First-principles data

LuRu2Si2 [I4/mmm]
functional: r²SCAN
shear modulus μ: 84.2 GPa
tensile modulus: 217 GPa

KLaS4 [I-42d]
functional: r²SCAN
net spin moment: 0.0 μ_B/atom